Q: What does HSE give for AgCuHgS₄Si in Pc, #7?
A: The calculated Eg (direct) is 1.61 eV and the calculated energy gap including spin-orbit interaction is 1.61 eV.